Computed values

intermetallic URuGa (space group No. 189) by r²SCAN => electrons per atom (filled shells, U 6d) 2.8, band centre from the Fermi level (filled shells, U 6d) -2.69 eV, electrons per atom (filled shells, U 5f) 2.8, band centre from the Fermi level (filled shells, U 5f) -0.89 eV, electrons per atom (filled shells, Ru 4d) 7.2, band centre from the Fermi level (filled shells, Ru 4d) -2.41 eV
C15H15NO4S (space group P-1) by r2SCAN+rVV10 => mean Bader basin volume (C) 10.2 Å³, mean Bader basin volume (H) 6.3 Å³, mean Bader basin volume (O) 16.8 Å³, mean Bader basin volume (N) 14.3 Å³, mean Bader basin volume (S) 5.6 Å³
zirconium nitride (Zr4N3) (space group No. 12) by r²SCAN => formation energy -1.66 eV per atom
francium manganese bromide (Fr3Mn2Br8) (space group No. 166) by HSE => sizes of the largest moments within atomic spheres (Mn) 4.25 μB
intermetallic Sc5CoCu4 (space group No. 123) by r²SCAN => shear modulus 46.2 GPa, Young's modulus 119 GPa, Poisson ratio 0.29, density 5.35 g/cm³, hydrostatic bulk modulus 96.0 GPa, universal anisotropy index 0.09
Ba2NbMoO6 (space group Fm-3m) by r2SCAN+U => nearest neighbours (Nb–O) 2.00 Å, nearest neighbours (Mo–O) 2.12 Å, nearest neighbours (Ba–O) 2.91 Å
Ta6CN2 (space group No. 162) by r²SCAN => shear modulus 140 GPa, Young's modulus 362 GPa, Poisson ratio 0.30, density 15.5 g/cm³, hydrostatic bulk modulus 295 GPa, universal anisotropy index 0.45
yttrium zinc germanide (Y3Zn9Ge2) (space group No. 71) by r²SCAN => formation energy -0.40 eV per atom